Calculated properties

MgO (Fm-3m), As on Mg's site, neutral, 1 unpaired electron by r2SCAN meta-GGA -> off-center displacement of As 0.00 Å